Task: estimate the harmonic transition-state theory on optB88-vdW//rev-vdW-DF2 result for the reaction AlH3(N(CH3)3)* → AlH3* + N(CH3)3* on Mo(110) precovered with 10.7 F per nm² (surface cell area 1.12 nm²) (remark: the same calculation in rev-vdW-DF2 missed its lab check on clean surfaces' barriers; the layer has a lower arrangement that the search missed; the barrier may be too high, as the path starts above the reactants' lowest state; the layer rearranges into a higher form than its reference, and a lower one may exist; only an estimate, as no saddle converged; may be too fast, as any rise to the separated fragments isn't counted).
Answer: log10 γ (reaction probability per gas-phase collision with the surface, no blocking by the layer, 300 °C) 0.0

Q: What does harmonic transition-state theory on r²SCAN+rVV10//rev-vdW-DF2 give for the surface reaction HCOOH(ad) → CHOH(ad) + O(ad) on ethylbenzene-modified Ru(0001) (1.3 molecules nm⁻²) (1.59 nm² cell, PhEt: ethylbenzene) (remark: the same calculation in rev-vdW-DF2 missed its lab check on clean surfaces' barriers; any barrier to entering the layer is left out)?
A: The log10 γ (reaction probability per gas-phase collision with the surface, no blocking by the layer, 300 °C) is -0.6.